Simulation summary

## hydroxylated monoclinic HfO2(001) surface (7.6 bridging OH/nm²), surface Hf atom (bonded to 6 O; 1.5 Å below the adsorbate-free surface's top heavy atom) beside the adsorbed product of the step O-H* + (O)2Hf(NEtMe)2* → (O)3Hf(NEtMe)* + HNEtMe (earlier: Hf(NEtMe)4 binds at O-H and loses NEtMe as HNEtMe, then the grafted group loses NEtMe as HNEtMe to another O-H), adsorbed at an areal density of 0.95/nm²
r2SCAN+rVV10 results
remark: the product may have lower forms
shortest bond length Hf-O: 1.97 Å
longest bond length Hf-O: 2.33 Å